Calculated properties

When Mg diffusion along the coincidence interface of Cu(111) with C-terminated 3C-SiC(-1-1-1) (matched at 13:9 surface cells, rotated by 13.9°, SiC strained by -1.4% and -1.4%) is calculated with RPBE (remark: the same calculation in r2SCAN missed its lab check; an idealized interface), the migration barrier of the pair of substitutional Mg and a vacancy on Cu sites (along [-101]) is 0.77 eV and the migration barrier of the pair of substitutional Mg and a vacancy on Cu sites (along [1-21]) is 0.77 eV.